| crystal | symmetry | case | theory | remark | result |
|---|---|---|---|---|---|
| CoCuAl2 | Cmme | - | HSE | - | cell volume per atom 12.1 Å³ per atom |
| AgCuPS4 | I-4 | Ge_P center, substituted fraction x = 1/5 | r2SCAN+D3(BJ)-ATM | - | energy of substitution 0.66 eV |
| Mo2SSe2Te | P3m1 | - | HSE | - | calculated maximum bandgap in the neighbourhood of the Fermi energy 0.841 eV; calculated highest occupied to lowest unoccupied eigenvalue gap 0.841 eV |
| Ta4Rh3 | P6/mmm | N_i (q = 0) center, 28-atom supercell | r²SCAN | - | maximum change in position of a host atom 0.173 angstrom |
| Hf2MoZn2 | Cmmm | Ti substituting for Mo, 1 in 7 | HSE | - | electronic density of states near the Fermi level (within about 0.4 eV) 0.506 states/eV per atom |
| (101) La4YIn5 surface | P4/mmm | film thickness 11.2 Å | HSE | - | calculated energy band gap 0.00 eV |
| (100) Rh3CuGa4 surface | I4/mmm | film thickness 10.1 Å | vdW-DF3-opt2 | - | electronic density of states near the Fermi level (within about 0.2 eV) 0.498 states/eV per atom |
| CrRh6Pd | P4/mmm | - | LDA | doubtful | net magnetization 0.08 μB/atom |
| Al4N2PSb | Amm2 | - | r²SCAN | - | length of lattice vector a 3.421 angstrom; length of lattice vector b 7.221 angstrom; cell length c 10.45 angstrom; ρ 3.716 g/cm3; average nearest-neighbor distance ⟨dNN⟩ 2.084 angstrom; mean bond length at the Al site for 2-fold coordination 1.981 angstrom |
| (11-20) Y2CuAl3 surface | P3m1 | film thickness 6.6 Å | r²SCAN | - | electronic density of states near the Fermi level (within about 0.2 eV) 0.689 states/eV per atom |
| Mg2Zn2S3Te | Cm | - | r2SCAN-L | - | calculated min. direct gap 1.606 eV |
| Sc4PdCu2Ga | R-3m | (10-10) surface, 6.6 Å film | r2SCAN+rVV10 | - | E_vac − EF 3.46 eV |
| Mg2MnI6 | P-31m | 2D sheet, 1L | SCAN+rVV10 | - | E_vac − E_VBM 6.27 eV |
| ZrICl | C2/m | - | HISS | - | calculated min. direct gap 1.229 eV |
| Nb2In5 | P4/mbm | - | PET-OMAD-S (machine-learned potential) | - | minimum optical phonon frequency ω_min at the Γ point (imaginary modes negative) 48.95 cm^-1 |
| (100) MgIrZn2 surface | I-4m2 | film thickness 7.5 Å | LDA | doubtful | electronic density of states near the Fermi level (within about 0.2 eV) 0.536 states/eV per atom |